Simulation summary

| Compound | Theory | Remark | DH_298 (bond dissociation enthalpy) [kJ/mol] | Entropy of reaction at 298 K and 1 bar [J/(mol K)] |
|---|---|---|---|---|
| the gas-phase reaction NbCl3 → NbCl2 + Cl | PBE0-D3(BJ) | not checked against measurements | 418.0 | 117 |